[HSE06] HfZrO4 (Pc), F on O's site next to interstitial H, on the O site with 1 Hf + 2 Zr neighbours at a mean 2.11 Å, net spin 1 μB at charge -1 and 0 μB at charge -2 (remark: one charge is never the lowest (negative U); the host also self-traps holes; such energies were too low in their lab check): vertical emission energy if radiative (hole capture at charge -2) = 3.67 eV
[HISS] MgO (Fm-3m), Pt on Mg's site, net spin 1 μB at charge +1 and 2 μB at charge 0 (remark: a lower electronic state was found; such values missed their lab check): vertical emission energy if radiative (electron capture at charge +1) = 2.03 eV, vertical photoionization energy (electron release from charge 0) = 5.69 eV, vertical emission energy if radiative (hole capture at charge 0) = 2.12 eV, vertical photoionization energy (hole release from charge +1) = 5.78 eV
[HSE06] alpha-aluminum oxide, substitutional Bi on the Al site, spin-polarized, total moment 0 μB at charge state +2 and 1 μB at charge state +1 (remark: such energies were too low in their lab check): vertical emission energy if radiative (electron capture at charge +2) = 4.04 eV, vertical photoionization energy (electron release from charge +1) = 6.96 eV, vertical emission energy if radiative (hole capture at charge +1) = 1.16 eV, vertical photoionization energy (hole release from charge +2) = 4.07 eV
[r2SCAN] c-BN, N(i), net spin 1 μB at charge 0 and 0 μB at charge -1 (remark: such energies were too low in their lab check): vertical emission energy if radiative (electron capture at charge 0) = 1.51 eV, vertical photoionization energy (electron release from charge -1) = 2.85 eV, vertical emission energy if radiative (hole capture at charge -1) = 2.15 eV, vertical photoionization energy (hole release from charge 0) = 3.48 eV
[HSE06] GaAs (gallium arsenide), F(As), net spin 0 μB at charge +2 and 1 μB at charge +1 (remark: one charge is never the lowest (negative U); such energies were too low in their lab check): vertical emission energy if radiative (electron capture at charge +2) = 0.21 eV, vertical photoionization energy (electron release from charge +1) = 1.12 eV, vertical emission energy if radiative (hole capture at charge +1) = 0.23 eV, vertical photoionization energy (hole release from charge +2) = 1.14 eV
[r2SCAN] AlN (aluminum nitride), Hf(Al)-V(N), net spin 1 μB at charge +3 and 0 μB at charge +2 (remark: the pair isn't bound at some charges; one charge would lose its carrier to a band; such energies were too low in their lab check): vertical emission energy if radiative (electron capture at charge +3) = 3.90 eV, vertical photoionization energy (hole release from charge +3) = 1.01 eV
[r2SCAN] rutile SnO2 (#136), Tc(Sn), net spin 1 μB at charge +2 and 2 μB at charge +1 (remark: such energies were too low in their lab check): vertical emission energy if radiative (electron capture at charge +2) = 0.78 eV, vertical photoionization energy (hole release from charge +2) = 0.99 eV
[HISS] β-Ga2O3, Hf(Ga)-V(Ga), on the Ga site with 4 O neighbours at a mean 1.84 Å and the Ga site with 4 O neighbours at a mean 1.84 Å, net spin 1 μB at charge -1 and 0 μB at charge -2, in a metastable form at charge -2 (remark: it has rearranged away from the named sites; one charge is never the lowest (negative U); such values missed their lab check): vertical emission energy if radiative (electron capture at charge -1) = 1.05 eV, vertical photoionization energy (electron release from charge -2) = 3.91 eV
[HSE06] cubic BAs (F-43m), Mn on B's site, net spin 3 μB at charge +1 and 4 μB at charge 0 (remark: may be a broken-symmetry spin state; such energies were too low in their lab check): vertical emission energy if radiative (electron capture at charge +1) = 1.70 eV, vertical photoionization energy (hole release from charge +1) = 0.12 eV
[DD-r2SCAN] ZnO (zinc oxide), As(O), net spin 1 μB at charge +2 and 2 μB at charge +1, in a metastable form at charge +2 (remark: one charge is never the lowest (negative U); a lower electronic state was found; such values missed their lab check): vertical emission energy if radiative (electron capture at charge +2) = 1.92 eV, vertical photoionization energy (electron release from charge +1) = 3.20 eV, vertical emission energy if radiative (hole capture at charge +1) = 0.15 eV, vertical photoionization energy (hole release from charge +2) = 1.43 eV
[DD-r2SCAN] Si, Al(Si)-C(i), net spin 1 μB at charge 0 and 0 μB at charge -1, in a metastable form at charge -1 (remark: such values missed their lab check): vertical emission energy if radiative (electron capture at charge 0) = 0.15 eV, vertical photoionization energy (electron release from charge -1) = 0.33 eV, vertical emission energy if radiative (hole capture at charge -1) = 0.81 eV, vertical photoionization energy (hole release from charge 0) = 1.00 eV
[HISS] monoclinic HfO2 (#14), C(O)-Si(Hf), on the O site with 4 Hf neighbours at a mean 2.20 Å, net spin 0 μB at charge +2 and 1 μB at charge +1, in a metastable form at charge +2 (remark: it has rearranged away from the named sites; one charge is never the lowest (negative U); the host also self-traps holes; such values missed their lab check): vertical emission energy if radiative (hole capture at charge +1) = 1.54 eV, vertical photoionization energy (hole release from charge +2) = 4.24 eV
[HISS] baddeleyite (ZrO2), Se(O), on the O site with 3 Zr neighbours at a mean 2.09 Å, net spin 0 μB at charge 0 and 1 μB at charge -1 (remark: the host also self-traps holes; such values missed their lab check): vertical emission energy if radiative (hole capture at charge -1) = 4.84 eV
[HSE06] beta-Si3N4, C(Si)-Ge(Si), net spin 1 μB at charge -1 and 0 μB at charge -2 (remark: such energies were too low in their lab check): vertical emission energy if radiative (electron capture at charge -1) = 0.21 eV, vertical photoionization energy (electron release from charge -2) = 3.44 eV, vertical emission energy if radiative (hole capture at charge -2) = 2.33 eV, vertical photoionization energy (hole release from charge -1) = 5.56 eV
[HSE06] fluorite CaF2, F(i), net spin 1 μB at charge 0 and 0 μB at charge -1 (remark: such energies were too low in their lab check): vertical emission energy if radiative (electron capture at charge 0) = 4.70 eV, vertical photoionization energy (hole release from charge 0) = 4.74 eV
[DD-r2SCAN] GaN (gallium nitride), Fe(Ga)-N(i), net spin 4 μB at charge 0 and 3 μB at charge -1 (remark: such values missed their lab check): vertical emission energy if radiative (electron capture at charge 0) = 0.28 eV, vertical photoionization energy (electron release from charge -1) = 1.25 eV, vertical emission energy if radiative (hole capture at charge -1) = 2.44 eV, vertical photoionization energy (hole release from charge 0) = 3.41 eV
[HISS] InGaZnO4 (indium gallium zinc oxide) (#10), Sn(In)-V(Zn), with its cations ordered, on the In site with 6 O neighbours at a mean 2.19 Å, net spin 1 μB at charge 0 and 0 μB at charge -1 (remark: one charge is never the lowest (negative U); such values missed their lab check): vertical emission energy if radiative (electron capture at charge 0) = 1.00 eV, vertical photoionization energy (electron release from charge -1) = 4.00 eV, vertical photoionization energy (hole release from charge 0) = 3.04 eV
[DD-r2SCAN] cubic Y2O3 (Ia-3), Bi on Y's site, on the Y site with 6 O neighbours at a mean 2.28 Å, net spin 1 μB at charge -1 and 0 μB at charge -2, in a metastable form at charge -2 (remark: one charge is never the lowest (negative U); the host also self-traps holes; such values missed their lab check): vertical emission energy if radiative (hole capture at charge -2) = 4.05 eV, vertical photoionization energy (hole release from charge -1) = 6.71 eV
[DD-r2SCAN] bixbyite In2O3 (Ia-3), Ru on In's site, on the In site with 6 O neighbours at a mean 2.18 Å, net spin 3 μB at charge +2 and 2 μB at charge +1 (remark: such values missed their lab check): vertical emission energy if radiative (electron capture at charge +2) = 0.97 eV, vertical photoionization energy (electron release from charge +1) = 2.49 eV
[DD-r2SCAN] diamond-cubic Ge (Fd-3m), vacancy of Ge next to interstitial O, net spin 0 μB at charge 0 and 1 μB at charge -1 (remark: such values missed their lab check): vertical emission energy if radiative (electron capture at charge 0) = 0.37 eV, vertical photoionization energy (electron release from charge -1) = 0.54 eV, vertical emission energy if radiative (hole capture at charge -1) = 0.16 eV, vertical photoionization energy (hole release from charge 0) = 0.34 eV
[r2SCAN] zincblende Si0.5Ge0.5 (#216), B(Si)-V(Si), an ordered alloy, net spin 1 μB at charge -2 and 0 μB at charge -3 (remark: the spin is unsure; the same atoms are lower as another defect; the pair isn't bound at some charges; one charge would lose its carrier to a band; such energies were too low in their lab check): vertical emission energy if radiative (hole capture at charge -3) = 0.74 eV
[HSE06] 3C-SiC (F-43m), Cu on Si's site, net spin 2 μB at charge +1 and 3 μB at charge 0 (remark: the spin is unsure; such energies were too low in their lab check): vertical emission energy if radiative (electron capture at charge +1) = 1.86 eV, vertical photoionization energy (hole release from charge +1) = 0.37 eV
[HISS] rutile TiO2 (#136), Hg(Ti), net spin 0 μB at charge 0 and 1 μB at charge -1, in a metastable form at charge 0 (remark: one charge is never the lowest (negative U); depends on the cell's size; such values missed their lab check): vertical emission energy if radiative (electron capture at charge 0) = 1.76 eV, vertical photoionization energy (electron release from charge -1) = 4.05 eV
[HISS] cuprite (Cu2O), Cl(O), net spin 1 μB at charge 0 and 0 μB at charge -1, in a metastable form at charge -1 (remark: it has rearranged away from the named sites; one charge is never the lowest (negative U); such values missed their lab check): vertical emission energy if radiative (electron capture at charge 0) = 0.61 eV, vertical photoionization energy (electron release from charge -1) = 1.31 eV, vertical emission energy if radiative (hole capture at charge -1) = 1.54 eV, vertical photoionization energy (hole release from charge 0) = 2.25 eV